With DFT-r2SCAN, we obtain for CuGe₂Hf₂ (C2/m) an E_form of -0.59 eV/atom.

With r²SCAN+rVV10, we obtain for Ba₂InSbTe₅ (Pnma) an E_form of -1.13 eV/atom.

With DFT-r2SCAN, we obtain for Mn3Cu13 (Im-3m) an E_form of 0.01 eV/atom.

Calculations on Ca₃N (P3̄m1) with r²SCAN+rVV10 yield an E_form of -0.66 eV/atom.

Calculations on BiIn₂ (P6₃/mmc) with DFT (LDA) yield an E_form of 0.01 eV/atom.

Calculations on NaIn2Ga (P4/mmm) with DFT-PBEsol yield an E_form of -0.05 eV/atom.

With DFT-r2SCAN, we obtain for Au₂GePd₈ (P4/mmm) an E_form of -0.19 eV/atom.

Calculations on HgIn2Ga2As4S (R3m) with r²SCAN+rVV10 yield an E_form of -0.35 eV/atom.